In$_{3}$GaAl$_{2}$As$_{2}$P$_{4}$ (space group No. 8) by PET-OMAD-S (machine-learned potential) => formation energy from the elements -0.33 eV atom⁻¹